{"compound": "CaBa₂I₃Cl₃", "space_group": "P31m", "method": "r2SCAN+rVV10", "density [g/cm³]": 4.41, "energy above competing phases [meV/atom]": 59, "cohesive energy [eV/atom]": 4.12}
{"compound": "intermetallic Sr₄IrPt₃", "space_group": "P6₃/mmc", "method": "r2SCAN+rVV10", "energy of formation [eV/atom]": -0.68}